Calculated properties

Task: estimate the r²SCAN result for barium niobium fluoride (Ba2NbF8) (Cm, No. 8).
Answer: electron effective mass 24.00 m0

Q: What does r²SCAN give for Ge2 Np1 O8 Rb3 (C2/m, No. 12)?
A: The electron effective mass is 18.00 m0.

Task: estimate the r²SCAN result for ordered K0.5Li0.5InO2 (Cmcm, No. 63).
Answer: electron effective mass 0.26 m0

Q: What does r²SCAN give for C1 Dy1 N2 O2 Tb1 (P3m1, No. 156)?
A: The electron effective mass is 0.75 m0.

Q: What does r2SCAN+rVV10 give for rubidium plutonium bromide (Rb2PuBr6) (Fm-3m, No. 225)?
A: The electron effective mass is 5.50 m0.

Q: What does r²SCAN give for yttrium copper selenide (YCu3Se3) (R-3, No. 148)?
A: The electron effective mass is 0.86 m0.

Task: estimate the r2SCAN+U result for Co2(PO4)(OH) (Pnnm).
Answer: electron effective mass 24.00 m0

Q: What does r²SCAN give for francium rhenium oxide (FrReO4) (I41/a, No. 88)?
A: The electron effective mass is 2.90 m0.

Q: What does r2SCAN+rVV10 give for thallium terbium bismuth sulfide (Tl2TbBiS4) (P2/m, No. 10)?
A: The electron effective mass is 0.26 m0.

Q: What does r2SCAN+U+rVV10 give for Fr2VCl5F (I4mm)?
A: The electron effective mass is 20.00 m0.

Q: What does r2SCAN+rVV10 give for Ge1 K2 P2 (Ibam, No. 72)?
A: The electron effective mass is 1.10 m0.

Task: estimate the r2SCAN+rVV10 result for Cs3CeY2Te6 (C2/m).
Answer: electron effective mass 3.20 m0